[DFT (PBE)] Ga3Al4As7 in R3m, R3m order with 43% unlike pairs: energy relative to the R3m order with 29% unlike pairs = 0.697 meV/atom
[Stillinger-Weber (force field)] Zn7S4Se3 in R3m, R3m order with 14% unlike pairs: energy relative to the R3m order with 29% unlike pairs = -1.161 meV/atom
[DFT (PBEsol)] rhombohedral Ga₃In₄Sb₇ in R3m, R3m ordering, 43% unlike pairs: energy relative to the R3m order with 29% unlike pairs = 0.564 meV/atom
[r2SCAN meta-GGA] rhombohedral Ge₇S₃Se₄ in R3m, R3m ordering, 43% unlike pairs (remark: doubtful: it includes the strain energy of another functional's geometry): energy relative to the R3m order with 29% unlike pairs = -0.195 meV/atom
[LAK] rhombohedral Zn₄Mg₃O₇ in R3m, R3m ordering, 14% unlike pairs (remark: doubtful: it includes the strain energy of another functional's geometry): energy relative to the R3m order with 29% unlike pairs = 2.945 meV/atom
[GFN1-xTB (tight binding)] rhombohedral Sn₃Si₄Ge₇ in R3m, R3m ordering, 14% unlike pairs: energy relative to the R3m order with 29% unlike pairs = 9.792 meV/atom